{"formula": "TiCu5In2", "sg": "P4/mmm", "xc": "DFT (r2SCAN)", "E_f [eV atom⁻¹]": -0.04}